At the r2SCAN+rVV10 level, Ir single atom on pristine 1H-phase WSe2 monolayer, free-standing (remark: not checked against measurements; a trap on the path costs more to leave) shows a through-sheet diffusion barrier from where the atom lands of 1.35 eV.